Computed values

TiO2(101) (anatase, clean surface), etch step COF2(g) → COF (on 1 O and 1 Ti) + F (on 1 Ti) (COF2 breaking its C-F bond), periodic slab with a lateral area of 1.16 nm² by r2SCAN+rVV10 -> zero-point correction to the adsorption energy before reaction 0.04 eV, zero-point correction to the reaction energy (from the separated reactants to the product) 0.03 eV
hydroxylated m-HfO2(001) with 7.6 bridging OH groups per nm², reaction O-H* + Hf(NEtMe)4 → O-Hf(NEtMe)3* + HNEtMe (first ligand exchange), 1.06 nm² slab cell by r2SCAN+rVV10 (remark: crowded by its periodic images) -> zero-point correction to the adsorption energy before reaction -0.01 eV
hydroxylated rutile SnO2(110) with 4.7 terminal OH and 4.7 bridging OH per nm², reaction O-H* + SnI4 → O-SnI3* + HI (first ligand exchange), 1.29 nm² slab cell by r2SCAN+rVV10 (remark: sensitive to the slab's thickness) -> zero-point correction to the adsorption energy before reaction 0.01 eV
Si(100)-(2×1) slab fully H-capped at the dimers, one H per dimer atom, etch step (*Si)2SiF2 + HCl(g) → (*Si)SiClF2 + *SiH (HCl breaking the Si-Si back bond; once the site has reacted with 1 HF), lateral cell area of 1.18 nm² by r2SCAN+rVV10 -> zero-point correction to the adsorption energy before reaction 0.04 eV, zero-point correction to the reaction energy (from the separated reactants to the product) 0.07 eV
clean Si(001)-2×1 having a lone antimony atom in the subsurface position just under the site, reaction SiH4(g) → SiH3* + H* (dissociative adsorption) at the two atoms of one dimer (bare Si and bare Si), 2.36 nm² slab cell by r2SCAN+rVV10 -> zero-point correction to the adsorption energy before reaction 0.04 eV, zero-point correction to the reaction energy (from the separated reactants to the product) 0.06 eV
bare α-quartz SiO2(0001), closed by siloxane bridges, reaction HfCl4 → HfCl3* + Cl* (dissociative adsorption), 1.44 nm² slab cell by r2SCAN+rVV10 -> zero-point correction to the adsorption energy before reaction 0.01 eV
H/Si(001)-(2×1) with one subsurface Ge atom under the active site, reaction Ge2H6(g) + H* → GeH3* + GeH4(g) (exchange with a surface group; the molecule's Ge atom gives one of its own H atoms to the leaving group, and takes the surface's) at a surface Si atom, 2.36 nm² slab cell by r2SCAN+rVV10 -> zero-point correction to the adsorption energy before reaction 0.03 eV, zero-point correction to the reaction energy (from the separated reactants to the separated products) -0.02 eV
H-terminated GaN(0001)-(2×2) with N adatoms, reaction GaCl3(g) + H* → GaCl2* + HCl(g) (exchange with a surface group; the molecule's Cl atom bonds to the surface group's H atom, and the rest of the molecule stays on the surface) at a surface N adatom, 1.05 nm² slab cell by r2SCAN+rVV10 -> zero-point correction to the adsorption energy before reaction 0.03 eV, zero-point correction to the reaction energy (from the separated reactants to the separated products) -0.13 eV
clean β2(2×4)-reconstructed GaAs(001), reaction Ga(CH3)3(g) → Ga(CH3)2* + CH3* (dissociative adsorption; Ga(CH3)2 goes to the As atom and CH3 to the Ga atom) at a threefold atom at the trench's edge and the dimer atom that it bears (bare Ga and bare As), 2.55 nm² slab cell by r2SCAN+rVV10 -> zero-point correction to the adsorption energy before reaction 0.04 eV, zero-point correction to the reaction energy (from the separated reactants to the product) 0.07 eV
hydroxylated monoclinic ZrO2(001), with 7.5 bridging OH per nm², etch step *Zr + *OH + HBr(g) → *Zr-Br + H2O(g) (HBr turning OH into H2O), periodic slab with a lateral area of 1.07 nm² by r2SCAN+rVV10 -> zero-point correction to the adsorption energy before reaction 0.05 eV, zero-point correction to the reaction energy (from the separated reactants to the separated products) 0.04 eV
clean (110) surface of Mo, reaction MoF6 → MoF5* + F* (dissociative adsorption), 1.12 nm² slab cell by r2SCAN+rVV10 -> zero-point correction to the adsorption energy before reaction -0.03 eV
Cl-covered Ge(111), reaction GeH2(g) + Cl* → GeH2Cl* (insertion in a surface bond) at a surface Ge atom, 1.25 nm² slab cell by r2SCAN+rVV10 (remark: other bonds change too) -> zero-point correction to the adsorption energy before reaction 0.14 eV, zero-point correction to the reaction energy (from the separated reactants to the product) 0.16 eV
hydroxylated β-Ga2O3(010), with 5.8 terminal OH and 5.8 bridging OH per nm², etch step HCl(g) → Cl (on 1 Ga) + H (on 1 OH) (HCl splitting its H-Cl bond, starting over Ga and O), periodic slab with a lateral area of 1.37 nm² by r2SCAN+rVV10 -> zero-point correction to the adsorption energy before reaction 0.05 eV, zero-point correction to the reaction energy (from the separated reactants to the product) 0.17 eV
hydroxylated MgO (111) surface carrying 13.1 bridging OH per square nanometre, reaction OH* + CF3COOH → O2CCF3* + H2O (surface group's replacement), 0.91 nm² slab cell by r2SCAN+rVV10 -> zero-point correction to the adsorption energy before reaction 0.01 eV, zero-point correction to the reaction energy (from the separated reactants to the separated products) -0.11 eV
adsorbate-free Cu(100), etch step SF6(g) → 2 F (each on 2 Cu) + SF4 (on 1 Cu), where the SF4 is held only through its F, with no bond from its S to the surface (SF6 breaking its S-F bond), lateral cell area of 1.01 nm² by r2SCAN+rVV10 -> zero-point correction to the adsorption energy before reaction 0 eV, zero-point correction to the reaction energy (from the separated reactants to the product) -0.16 eV
clean (111) surface of Rh, reaction Ni(CO)4 → Ni(CO)3* + CO* (dissociative adsorption), 0.99 nm² slab cell by r2SCAN+rVV10 (remark: r2SCAN+rVV10's magnetism here may be an artefact) -> zero-point correction to the adsorption energy before reaction -0.02 eV, zero-point correction to the reaction energy (from the separated reactants to the product) -0.02 eV
unpassivated clean AlN(10-10) surface, reaction GaCl3(g) → GaCl2* + Cl* (dissociative adsorption; GaCl2 goes to the N atom and Cl to the Al atom) at two bonded surface atoms (bare Al and bare N), 1.23 nm² slab cell by r2SCAN+rVV10 -> zero-point correction to the adsorption energy before reaction 0.02 eV, zero-point correction to the reaction energy (from the separated reactants to the product) 0.02 eV
uncovered amorphous InGaZnO4 surface, etch step *GaCl2 + *O + HCl(g) → *GaCl2-Cl + *O-H (HCl splitting its H-Cl bond; once the site has reacted with 2 HCl), lateral cell area of 1.16 nm² by r2SCAN+rVV10 (remark: one patch of a glass that a learned potential made) -> zero-point correction to the adsorption energy before reaction 0.05 eV
β-Si3N4(0001) terminated with 6.0 NH2 and 6.0 NH groups per nm², reaction N-SiH(NMe2)2* + NH2 → N-Si(NMe2)2* + NH3 (hydrogen abstraction by a radical; following N-H* + SiH(NMe2)3 → N-SiH(NMe2)2* + HNMe2; the grafted Si is bonded to one NH of the surface), periodic cell with a 1.50 nm² cross section by r2SCAN+rVV10 (remark: no other adsorption site was searched) -> zero-point correction to the adsorption energy before reaction 0.05 eV
bare WC(0001), ending in W, etch step CH3F(g) → CH2 (on 3 W) + F (on 1 W) + H (on 3 W) (CH3F breaking its C-F bond), 0.88 nm² cell by r2SCAN+rVV10 -> zero-point correction to the adsorption energy before reaction 0.04 eV, zero-point correction to the reaction energy (from the separated reactants to the product) -0.22 eV
otherwise H-covered 4H-SiC(000-1) with bilayer steps, reaction SiH2Cl2(g) → SiHCl2* + H* (dissociative adsorption; SiHCl2 goes to the C atom and H to the Si atom) at an atom of a step's edge and a top atom bonded to it (bare Si and bare C), 2.62 nm² cell by r2SCAN+rVV10 -> zero-point correction to the adsorption energy before reaction 0.02 eV, zero-point correction to the reaction energy (from the separated reactants to the product) 0.07 eV
clean (10-10)-oriented slab of wurtzite ZnO, ligand transfer O* + SOCl2 → O-SOCl* + Cl*, which hands Cl to a top Zn atom (originally bonded to 3 O), lateral cell area of 1.34 nm² by r2SCAN+rVV10 -> zero-point correction to the adsorption energy before reaction 0.01 eV, zero-point correction to the reaction energy (from the separated reactants to the product) 0.03 eV
six-coordinate site of α-AlF3(01-12), ligand transfer F* + HCl → Cl* + HF, which hands Cl to a top Al atom (originally bonded to 6 F), lateral cell area of 1.92 nm² by r2SCAN+rVV10 -> zero-point correction to the adsorption energy before reaction 0.07 eV, zero-point correction to the reaction energy (from the separated reactants to the separated products) 0.04 eV